DFT results

When ordered Cs1.5K0.5ThS3 (C2/m, monoclinic) is calculated with r2SCAN+rVV10, the occupied Th 5f band center relative to the valence band maximum is -1.03 eV, the electron occupation of the 3p subshell per sulfur atom is 4.9 and the occupied S 3p band center relative to the valence band maximum is -1.32 eV. We ran r2SCAN+rVV10 on K3Ge2I7 (I4/mmm) and found that its occupied I 5p band center relative to the valence band maximum is -2.41 eV.